Computed values

tetragonal Ba$_2$FeO$_3$Br (P4/nmm, no. 129)
functional: r²SCAN+U+rVV10
calculated E$_g$: 2.84 eV

monoclinic Ho$_2$Re$_2$C$_3$ (C2/m, no. 12)
functional: GGA-PBEsol
G-modulus: 108 GPa
tensile modulus: 272 GPa

orthorhombic La$_2$CoO$_4$
functional: r²SCAN+U with the gap of HSE06, with independent particles
extinction coefficient k of the film at 365 nm: 0.01
real part of the film's complex refractive index at 365 nm: 2.35

trigonal Bi$_3$Se$_2$S (P$\bar{3}$m1, no. 164)
functional: r²SCAN+rVV10
net magnetic moment μ: 0.00 μ_B/atom